formula & system & theory & remark & defect formation energy E^f for a mid-gap Fermi level [eV] & thermodynamically stable charge state at E$_F$ = E$_{VBM}$ + E$_g$/2 [e] & formation energy at the VBM for charge state +1 [eV] \\
\hline
diamond-cubic Ge & substitutional As atom, each chemical potential set to the energy per atom of the pure element & HSE & an unsure finite-size correction; not checked against measurements & 0.40 & 1 & 0.02 \\